| Compound | Space group | System | Method | Remark | Result |
|---|---|---|---|---|---|
| Pt3Se2Te4 | Cm, no. 8 | - | SevenNet-l3i5 (machine-learned potential) | - | volume 26 Å³ per atom |
| HgZnSeTe | P3m1, no. 156 | (11-20) surface, film thickness 4.3 Å | HSE06 | - | calculated band gap 2.9 eV |
| Al2NP | R3m, no. 160 | Ge(Al) (4-fold site), 1 of 14 replaced | r2SCAN | doubtful: it includes the strain energy of another functional's geometry | substitution energy 2.0 eV |
| 4H-SiC | - | (10-10) surface, H-passivated thin film, t = 10.7 Å | PBE | doubtful: it includes the strain energy of another functional's geometry | surface energy relative to the bulk and H2 molecules -0.090 J/m² |